TiAl3 (titanium trialuminide) in I4/mmm, D0₂₂, ideal shear in the (010)[100] system, relaxed (other stresses zero) / DFT (r2SCAN) / distance between the Al-Al neighbours that the load stretches most (at 0% shear strain): 2.702 Å / distance between the Al-Al neighbours that the load stretches most (at 1.4% shear strain): 2.721 Å / distance between the Al-Al neighbours that the load stretches most (at 3.5% shear strain): 2.752 Å / distance between the Al-Al neighbours that the load stretches most (at 7% shear strain): 2.809 Å / distance between the Al-Al neighbours that the load stretches most (at 10.5% shear strain): 2.871 Å / distance between the Al-Al neighbours that the load stretches most (at 14% shear strain): 2.937 Å
TaAl3 (tantalum trialuminide) in I4/mmm, D0₂₂ lattice compressed along [110] under uniaxial stress, transverse and shear stresses relaxed / DFT (r2SCAN) (remark: past the first instability in r2SCAN) / distance between the Al-Al neighbours that the load stretches most (at 26% compressive strain): 2.781 Å / distance between the Al-Al neighbours that the load stretches most (at 28% compressive strain): 2.787 Å / distance between the Al-Al neighbours that the load stretches most (at 30% compressive strain): 2.802 Å